First-principles data

formula & symmetry & case & method & remark & CBM effective mass [m₀] \\
\hline
Sc$_{4}$InN$_{5}$ & Immm, #71 & +2.4% uniaxial strain along [001] & PBEsol & - & 0.30 \\
Tl6TeO6 & R-3 & +0.75% uniaxial strain along [1-100] & PBE & doubtful & 0.47 \\
Ga4AlPAs4 & Cm & +1.5% biaxial strain in the (001) plane & PBE & - & 0.06 \\
B$_{3}$N$_{2}$P & Imm2, #44 & - & PBE & - & 0.33 \\
In$_{3}$AlO$_{6}$ & Cm, #8 & on the lattice of Ga3AlO6 & PBE & - & 0.21 \\
scheelite-type sodium rhenate(VII) & - & - & mBJ & - & 6.09 \\
Cu2InGaO4 & P-3m1 & - & MS2 & doubtful: the gap is so narrow that the bands may be inverted & 0.47 \\
BaHfTi$_{2}$O$_{7}$ & Imma, #74 & - & PBEsol & - & 1.02 \\
CaMgOS & R3m, #160 & - & revTPSS & - & 0.34 \\
Cs$_{2}$PbGeI$_{6}$ & P4/mmm, #123 & - & LDA & - & 0.16 \\
lead niobate & R3, #146 & +0.5% biaxial strain in the (0001) plane & PBEsol & doubtful & 6.35 \\
LaSc$_{2}$S$_{4}$Br & P4/mmm, #123 & +3% shear strain between [001] and [100] & PBEsol & - & 0.72 \\
sodium lanthanum titanate & P4/mmm, #123 & - & PBE & doubtful & 0.64 \\
Tl$_{2}$InSbS$_{4}$ & P$\bar{4}$2c, #112 & - & PBE & doubtful & 0.42 \\
thortveitite-type Cd2As2O7 & C2/m & - & rVV10 & - & 0.27 \\
Na$_{6}$Cl$_{5}$I & Cmmm, #65 & +0.5% biaxial strain in the (001) plane & PBE & - & 0.37 \\
In$_{3}$Se$_{2}$S & Cm, #8 & +2% biaxial strain in the (100) plane, other dimensions held & PBE+D3(BJ) & - & 0.08 \\
Sn$_{9}$Si$_{3}$O$_{16}$ & C222, #21 & +1.5% biaxial strain in the (001) plane & r2SCAN & doubtful & 0.53 \\
ordered CdTe$_{0.25}$Se$_{0.25}$S$_{0.5}$ & Cm, No. 8 & - & MS2 & - & 0.11 \\
InHF$_{2}$ & P4/mmm, #123 & - & PBE & - & 0.28 \\
MgCdZn$_{2}$O$_{4}$ & I4/mmm, #139 & - & LDA & - & 0.20 \\
SnSi$_{3}$O$_{8}$ & Cmmm, #65 & +2.25% shear strain between [010] and [001] & GLLB-SC & - & 0.41 \\
Cu$_{2}$CdSiSe$_{4}$ & I$\bar{4}$, #82 & -1.2% biaxial strain in the (001) plane & RPBE & - & 0.10 \\
SnSiO4 & P-421m & on the lattice of SnGeO4 & r2SCAN & - & 0.25 \\